1. Co2PdPtNi8 (C2/m): LDA N(E) within ~0.4 eV of EF 1.441 states/eV per atom, spin polarization near EF -62.96 %, largest atomic spin magnetic moment 1.709 Bohr magnetons